substitutionally Re-doped HfS2 (P-3m1, 11.1% of Hf sites, 1.7×10²¹ cm⁻³), bulk layered crystal, periodic array of neutral dopants, at the undoped r2SCAN+rVV10 lattice, no spin-orbit coupling
functional: LAK on r2SCAN+rVV10 geometries
remark: not checked against measurements
CB group velocity divided by that of the pristine host, corrected for supercell folding and taken at the level one electron per impurity atom would reach: 0.96
retained spectral weight (unfolded conduction band, at the level for 1 electron/dopant): 79 %
Re-derived fraction of the conduction band (CB) at the nominal Fermi level for one electron per impurity: 19 %
site-projected conduction-band weight (replaced atom, before doping, at the level reached with one electron per dopant): 8.4 %

cubic yttrium(III) oxide, Hf-Zr pair (Hf_Y–Zr_Y), charge +1, spin 1/2, on the Y site with 6 O at a mean 2.28 Å and the Y site with 6 O at a mean 2.28 Å, about C1 symmetry, nucleus: O with 1 Zr at 2.26 Å and 3 Y at 2.28 to 2.36 Å, 2.26 Å from the atom with the most spin
functional: PBEsol on HSE06 geometries
¹⁷O isotropic hyperfine coupling constant: -13.9 MHz
A_dip(¹⁷O) (A∥ = A_iso + 2A_dip): -1.34 MHz
oxygen-17 quadrupole coupling constant (QCC): -1.58 MHz
Voronoi spin population of the atom: 0.014 electrons

F-covered AlN(0001) (3 F per 4 topmost Al), surface F atom (bonded to Al; accepting an H bond from O; level with the adsorbate-free surface's top heavy atom) beside intact adsorbed acetic acid, coverage 1.00 per nm²
functional: PBEsol ΔSCF on r2SCAN+rVV10 geometries
remark: its lab check passed, but had no case like this; the slab has an unscreened polarization field; the slab's own field lowers the top's lines by roughly 0.55 eV against the substrate's; a bond of the surface opens
BE(F 1s) relative to E_vac of the surface prior to adsorption (single-line experimental calibration): 691.59 eV

HfSiO4 (space group I41/amd), interstitial Pt
functional: r2SCAN meta-GGA
nearest-neighbour distance dNN of Pt (neighbour: Si), charge -4: 2.32 Å

amorphous InGaZnO4 with 6.9 OH per nm², band of the O-H stretch of OH bonded to Ga (one mode per cell) at the reacting site after the step O-H* + O-AlCl2* → (O)2AlCl* + HCl (earlier: AlCl3 monomer binds at O-H and loses Cl as HCl), 1.2 nm² cell
functional: DFT (PBEsol)
remark: one small patch, and a learned potential made the glass; other bonds also changed, which the equation doesn't show; the product may have lower forms
mean internuclear distance r of the bonds taking part in the stretch: 0.971 Å

a 5-layer stack of InSe in AbbA BccB CaaC BccB AbbA stacking, sites lettered from the bottom, anions in capitals
functional: DFT-LDA
remark: not checked against measurements; the LDA lacks long-range dispersion
interlayer binding energy Eb per interface: 10.20 meV/Å²

gas-phase silylation Rh(EtCp)(cod) + SiH4 → Rh(SiH3)(cod) + EtCpH, EtCpH: 1-ethylcyclopentadiene, cod: 1,5-cyclooctadiene
functional: PBE0-D3(BJ)//ωB97X-D3(BJ)
remark: not checked against measurements; part of the path wasn't followed, so the barrier may be higher; a lower saddle may exist
enthalpy of the singlet transition state for step 2 of 2 relative to the separated reactants at 298 K: 125.3 kJ mol⁻¹

a single Cr adatom on Ta(110)
functional: r2SCAN+rVV10
remark: this method missed its lab check on barriers
lowest-barrier direction's hop activation energy: 0.260 eV

RhSi (rhodium monosilicide) (space group Pnma, no. 62), I_i diffusion, at rest I takes a site of Si and pushes that atom out, at the highest saddle for diffusion within the (100) plane, I next to 4 Rh and 6 Si, host Si/Rh displaced off the lattice sites
functional: r2SCAN meta-GGA
energy ħω of the lower of the two I modes transverse to the diffusion path (frozen lattice): 16 meV
higher vibrational energy ħω of I perpendicular to the migration path (host atoms fixed): 29 meV

pseudomorphic Si0.5Ge0.5 on Si(001), Ge atom (bonded to 2 Si at 2.40 to 2.65 Å and 2 Ge at 2.45 to 2.51 Å; 2.1 Å from the defect's centre; 4.6 Å into the Si0.5Ge0.5 from the interface) at a Ge vacancy (charge -2; 3.5 Å into the Si0.5Ge0.5 from the interface) in a stack
functional: HSE06 ΔSCF
remark: atoms' shifts narrowly missed their lab check; one small model of the interface
Ge 2p binding energy minus its average over interior sites of the Si0.5Ge0.5 without the defect: -0.87 eV

amorphous Ga-Zn oxide (Ga:Zn = 1:2), Ga atom (bonded to 4 O; 3.34 Å from the defect) at an O vacancy holding one H (charge +1; as H on metal; the missing O was bonded to 1 Ga and 3 Zn; nearest metals Ga at 1.8 Å, Zn at 2.3 Å, Zn at 2.4 Å, Zn at 2.5 Å and Zn at 3.6 Å)
functional: LAK on r2SCAN geometries
remark: such values missed their lab check; a learned potential made the glass
gallium-71 quadrupolar coupling C_Q: 23.5 MHz

fluorinated (111) surface of cubic bixbyite In2O3, 3.4 F atoms/nm², ligand transfer F* + Hacac → acac* + HF, which hands acac to a top In atom (originally bonded to 3 O and 3 F), 1.78 nm² cell
functional: ωB97M-V//r2SCAN+rVV10
remark: not checked against measurements; the ligand ends on another atom
reaction energy from the strongest-bound state located to the separated products: 1.12 eV

Ru (elemental ruthenium) (space group P63/mmc, no. 194), solute Co on the (0001) surface, unreconstructed, with the A step (close-packed, with a square microfacet), on the vicinal (01-19) surface with terraces 10.5 Å wide on average, between A and B steps in turn, one Co per 8.1 Å of step, with Co as an adatom on the terrace, in an hcp hollow
functional: LDA on rescaled PBEsol geometries
magnetic moment on the Co atom: 1.3 μB

loss of CH3 from adsorbed Al(CH3)3, giving Al(CH3)2* and CH3*, on Al-terminated Al3Ti(110) already carrying 3.6 CH3CH(CH3)O per nm², 1.4 nm² cell
functional: optB88-vdW//rev-vdW-DF2
remark: the same calculation in rev-vdW-DF2 missed its lab check on clean surfaces' barriers; the layer rearranges into a higher form than its reference, and a lower one may exist; an adsorbed state may be short-lived; the saddle has no imaginary mode on a rigid slab
activation energy of the reverse reaction from the separately adsorbed products: 1.06 eV

Ag(111)-supported Mg6 cluster, lowest form found, unreacted with the surface
functional: DFT (PBEsol)
remark: the same calculation in r2SCAN+rVV10 missed its lab check
island binding energy per atom with respect to well-separated adatoms (> 0 if bound): 0.11 eV
detachment energy of one atom to an isolated adatom: 0.25 eV
energy per atom relative to the bulk metal: -0.01 eV
average energy per atom needed to remove all atoms of the cluster from the surface to vacuum as free atoms: 1.73 eV
fragmentation energy into adsorbed clusters of 4 and 2 atoms: 0.52 eV
fragmentation energy into adsorbed clusters of 3 and 3 atoms: 0.33 eV

amorphous In-Zn oxide (In:Zn = 1:1), O atom (neighbours Zn at 1.91 Å (which has 4 O), Zn at 1.99 Å (4 O), In at 2.09 Å (5 O), Zn at 2.13 Å (6 O); 3.18 Å from the defect) at an O vacancy holding one H (charge +1; as H on metal; the missing O was bonded to 1 In and 3 Zn; nearest metals Zn at 2.0 Å, In at 2.2 Å, Zn at 2.3 Å, In at 3.0 Å and Zn at 3.1 Å)
functional: HSE06 on r2SCAN geometries
remark: such values missed their lab check; a learned potential made the glass; includes a lasting rearrangement of the glass; the sign means little, as η is near 1
¹⁷O quadrupolar coupling constant C_Q: 1.74 MHz
electric field gradient asymmetry parameter: 0.94

polar orthorhombic hafnium dioxide (space group Pca21, no. 29), Al-N pair (Al_Hf–N_O), charge +1, spin 1/2, on the O site with 3 Hf at a mean 2.10 Å, about C1 symmetry, nucleus: Hf with 7 O at 2.09 to 2.29 Å, 3.12 Å from the atom with the most spin
functional: DD-PBE0 on HSE06 geometries
remark: the electron may be partly the host's own; the isotropic part lacks core polarization
isotropic component of the ¹⁷⁷Hf hyperfine tensor: 24.1 MHz
¹⁷⁷Hf dipolar HFC A_dip (A∥ = A_iso + 2A_dip): 2.18 MHz

non-crystalline Al3O3N, reaction Al-O + HCl → Al-Cl + H-O of one molecule with one Al-O bond, at one 1.95 Å bond picked for a low transition state, with the attacked Al bonded to 4 O and 1 N, and the leaving O to 3 Al at angles of 109° and 138° to the bond, before the molecule comes
functional: r2SCAN+rVV10
remark: a learned potential made the glass
net Bader charge of the aluminum atom under attack: 2.50 e
q_Bader(leaving O): -1.67 e

carbon on the oxygen site with added hydrogen near the interface of a-Al2O3 on a-InGa3Zn2O8, 5.9 Å into the amorphous InGa3Zn2O8 from interface 1
functional: HSE06 hybrid DFT
remark: one site in one model; the passivant doesn't stay bonded at the defect; its depth differs with its charge
M_tot (spin) for charge state +7: 0.00 μB

clean RuO2(110) surface with an adsorbed Rh_5 cluster, lowest form found, unreacted with the surface
functional: RPBE
remark: the same calculation in r2SCAN+rVV10 missed its lab check; the intact adatom is only metastable; the slab's magnetism may be an artefact
island binding energy per atom with respect to well-separated adatoms (> 0 if bound): 1.24 eV
detachment energy of one atom to an isolated adatom: 2.03 eV

TiN/o-ZrO2/TiN stack in short circuit ((001)-oriented Pca2_1 film, Ti-terminated (111) electrodes), 10 cation planes thick, rock-salt TiN strained to fit the film, abrupt single-domain model, polarization counted from cubic fluorite, planes counted from the interface that the polarization points away from
functional: r2SCAN+rVV10
remark: not checked against measurements
layer-resolved out-of-plane cation–anion polar shift (cation layer 8): 0.25 Å
layer-resolved out-of-plane cation–anion polar shift (cation layer 9): 0.24 Å

amorphous In-Zn oxide (In:Zn = 1:3), O atom (bonded to 1 In and 2 Zn; 3.09 Å from the defect) at an O vacancy holding one H (charge -1; as H on metal; the missing O was bonded to 1 In and 3 Zn; nearest metals Zn at 1.5 Å, Zn at 1.9 Å, In at 2.2 Å, Zn at 2.7 Å and Zn at 2.9 Å)
functional: HSE06 on r2SCAN geometries
remark: such values missed their lab check; a learned potential made the glass; it may ionize in a larger cell; metals trap two of the electrons, and in HSE06 such forms are almost never as stable as charge +1
¹⁷O quadrupolar coupling constant C_Q: 4.77 MHz

β-trisilicon tetranitride (space group P63/m, no. 176), Tc substituting for Si (Tc_Si), net spin 0 μB at charge -1 and 1 μB at charge -2
functional: DD-r2SCAN
mass-weighted displacement ΔQ between charge states -1 and -2: 2.15 amu^½ Å
largest atom displacement on changing charge state, -1/-2: 0.21 Å

substitutional Cl at the O site in a-InGaZnO with In:Ga:Zn = 4:2:3, charge -1, as a chloride ion, with two electrons trapped near it, with Cl bonded to In at 2.66 Å, In at 2.75 Å, In at 2.78 Å, In at 2.81 Å, In at 2.97 Å
functional: r2SCAN meta-GGA
remark: a learned potential made the glass; in a larger cell the conduction band may take its electrons
ω_max of the defect (harmonic, host fixed): 250 cm⁻¹
Bader charge of that Cl: -0.72 e

CaTiO3-based perovskite alloy with 2 Bi on the Ca sublattice and 2 Sc on the Ti sublattice per 8 formula units, one quasi-random cell, stress-free, space group P1, pseudocubic axes a ≤ b ≤ c
functional: PBEsol on r2SCAN+rVV10 geometries
remark: not checked against measurements
average Born effective charge of O along the a axis: -2.98 e
mean Born effective charge Z*bb of O: -2.92 e
mean Z*cc(O): -2.95 e

amorphous In-Ga-Zn oxide (In:Ga:Zn = 1:3:6), O atom (neighbours Ga at 1.82 Å (which has 4 O), Ga at 1.95 Å (5 O), In at 2.12 Å (6 O)), defect-free, quenched sample 6
functional: HSE06 ΔSCF on r2SCAN geometries
remark: not checked against measurements; a learned potential made the glass
O 1s core-level binding energy shift relative to the O average in the defect-free film: -0.25 eV

amorphous Ga2O3, O atom (neighbours Ga at 1.86 Å (which has 5 O), Ga at 1.86 Å (4 O), Ga at 1.89 Å (5 O)), defect-free, quenched sample 8, 1 eV broadening, energy scale calibrated to ZnO's measured peak
functional: LAK with a full core hole on r2SCAN geometries
remark: such values missed their lab check; a learned potential made the glass
O K-edge onset energy (σ = 0.25 Mb): 532.95 eV
center of gravity of the O K-edge absorption from 528 to 548 eV: 539.12 eV
position of the 1st of 3 absorption peaks at the O K edge: 534.6 eV
photon energy of O K-edge absorption peak 2 of 3: 537.3 eV
hν at O K-edge XAS peak 3 of 3: 539.9 eV

uncovered rutile TiO2(110), reaction N2H4 → NHNH2* + H* (dissociative adsorption), 1.15 nm² cell
functional: rev-vdW-DF2//r2SCAN+rVV10
remark: r2SCAN+rVV10 missed its lab check on barriers; sensitive to the slab's thickness
energy barrier measured from the adsorbed state: 0.59 eV
TS energy vs. separated reactants: -1.19 eV
reverse activation barrier Ea(rev): 0.08 eV

HfZrO4 (hafnium zirconate) (space group Pc, no. 7), N interstitial defect (N_i), net spin 0 μB at charge +1 and 1 μB at charge 0
functional: HISS
remark: a lower electronic state was found; one vibration describes it poorly; the carrier changes its orbital on the way; such barriers missed their lab check, and real ones can be far lower
Marcus barrier for electron capture in charge state +1: 0.06 eV

reaction Rh(acac)(cod)* → Rh(cod)* + acac* on Rh(211) precovered with 7.3 CO per nm², 1.78 nm² cell, acac: acetylacetonate, cod: 1,5-cyclooctadiene
functional: r2SCAN+rVV10//rev-vdW-DF2
remark: the same calculation in rev-vdW-DF2 missed its lab check on clean surfaces' barriers; no saddle, and the path may rise further; the slab's lower magnetic state isn't used
barrier along the proposed path, relative to the adsorbed reactant: 0.55 eV
energy of the highest point on the proposed path relative to the gas-phase reactant: -2.12 eV

H_i in a-In-Ga-Zn-O (In:Ga:Zn = 3:2:1), 174-atom sample no. 3
functional: HISS + transition-state theory with r2SCAN prefactors
remark: a learned potential made the glass; the activation energy is too high, to judge by measurements
Arrhenius pre-exponential of the diffusivity as log10(D0 in cm²/s), q = +1, T = 100–400 °C: -0.5

alpha-Al2O3 (space group R-3c), Ca on Al's site next to interstitial H, charge +1, spin 1/2, about C1 symmetry, nucleus: Ca with 7 O at 2.08 to 2.89 Å and 1 H at 2.15 Å, part of the defect, 3.99 Å from the atom with the most spin
functional: r2SCAN on HSE06 geometries
⁴³Ca nuclear quadrupole coupling constant: -5.57 MHz
Voronoi spin population of the atom: 0.017 electrons